AuBiO2 [No. 12], neutral bismuth-on-gold antisite defect (BiAu) (site 2 of 2), 32-atom cell / HSE06 / computed largest energy gap near the Fermi level 0.597 eV / computed HOMO-LUMO gap 0.376 eV / total spin magnetic moment of the cell 2 μB